{"compound": "CsRbAg2HfSe4", "space_group": "P2", "system": "Ta on the Hf site, on 1 of 4 sublattice sites", "method": "LDA", "remark": "doubtful: the moment doesn't fit the electron count, so bands are partly filled on this k-mesh", "calculated widest gap near the Fermi level [eV]": 1.548, "calculated gap between filled and empty levels [eV]": 0.000}
{"compound": "Ta3W3C2N4", "space_group": "P3m1", "system": "Cl on the N site (site 3 of 4), on 1 of 16 sublattice sites", "method": "r²SCAN", "lattice constant a [Å]": 2.936, "lattice constant c [Å]": 17.27, "mean distance from the doped site to its 6 nearest neighbours [Å]": 2.326, "change in volume per atom [%]": 1.773}
{"compound": "(110)-oriented Zr3GaN surface", "space_group": "Cmcm", "system": "9.7 Å thin film", "method": "r2SCAN+D3(BJ)-ATM", "calculated band gap [eV]": 0.0}
{"compound": "Zr4AuGa", "space_group": "P4/mcc", "system": "neutral Au interstitial, 24-atom supercell", "method": "HISS", "density of states within about 0.4 eV of the Fermi level [states/eV per atom]": 0.743}
{"compound": "NiFe2Se4", "space_group": "C2/m", "method": "BEEF-vdW", "density of states within about 0.2 eV of the Fermi level [states/eV per atom]": 0.836, "spin polarisation near the Fermi level [%]": -18.85, "largest spin moment on one atom [μB]": 2.318}
{"compound": "(11-20)-oriented ScTlGeBr6 surface", "space_group": "P312", "system": "14.0 Å thin film", "method": "r2SCAN+D3(BJ)-ATM+SOC", "electron affinity [eV]": 3.7}
{"compound": "(110)-oriented CaLa surface", "space_group": "P4/nmm", "system": "7.9 Å thin film", "method": "MS-B86bl", "work function [eV]": 2.7}
{"compound": "InGa5P6", "space_group": "Pmm2", "method": "r²SCAN", "lattice constant a [Å]": 3.903, "lattice constant b [Å]": 11.74, "lattice constant c [Å]": 5.524}